First-principles data

With r2SCAN+rVV10, we obtain for WAs2 (tungsten diarsenide) [No. 12] a density of states within about 0.4 eV of the Fermi level of 0.374 states/eV per atom.
Calculations on O at the C position (O_C) in HfZr2CN2 [No. 139] (1 out of 5) with rev-vdW-DF2 yield a density of states within about 0.4 eV of the Fermi level of 0.307 states/eV per atom.
With HSE12s, we obtain for tantalum cobalt silicide (Ta2CoSi2) [No. 12] a density of states within about 0.4 eV of the Fermi level of 0.321 states/eV per atom.
With MVS, we obtain for a neutral Ag monovacancy (V_Ag) in Ag-Al compound Ag6Al [No. 148] (28-atom host supercell) a density of states within about 0.4 eV of the Fermi level of 0.277 states/eV per atom.
Calculations on Pt3S2Se2Te2 [No. 156] with DFT-LDA yield a density of states within about 0.4 eV of the Fermi level of 0.338 states/eV per atom.
Calculations on La at the Sr position (La_Sr) in Sr-Ca-Ga compound SrCa2Ga2 [No. 127] (1 out of 6) with HSEsol yield a density of states within about 0.4 eV of the Fermi level of 0.552 states/eV per atom.
With hybrid DFT (HSE06), we obtain for a neutral Ga monovacancy (V_Ga) (13-fold site) in Ba-Ir-Pd-Ga compound BaIr2PdGa4 [No. 166] (32-atom host supercell) a density of states within about 0.4 eV of the Fermi level of 0.365 states/eV per atom.
Calculations on NiPd3Cu2Sn2 [Pmmm] with hybrid DFT (HSE06) yield a density of states within about 0.4 eV of the Fermi level of 0.369 states/eV per atom and an energy of mixing from Pd2CuSn and Ni2CuSn in the Pmmm structure of 10.54 meV/atom.
With DFT (PBEsol), we obtain for a neutral Nb monovacancy (V_Nb) (next to 4 Nb and 4 Ru) in Nb-Ru compound Nb3Ru [No. 123] (32-atom host supercell) a density of states within about 0.4 eV of the Fermi level of 0.753 states/eV per atom.
Calculations on the Pd-Ga-Sn compound Pd9GaSn2 [No. 107] with DFT-LDA yield a density of states within about 0.4 eV of the Fermi level of 0.420 states/eV per atom.
Calculations on a neutral native Te interstitial (Te_i) in hafnium nickel telluride (Hf6NiTe2) [No. 157] (27-atom host supercell) with DFT (r2SCAN) yield a density of states within about 0.4 eV of the Fermi level of 0.671 states/eV per atom.
With r2SCAN+SOC, we obtain for Mo substituting for Ti (site 2 of 3) in TiTaC2 [R-3m] (8.33% Mo) a density of states within about 0.4 eV of the Fermi level of 0.284 states/eV per atom.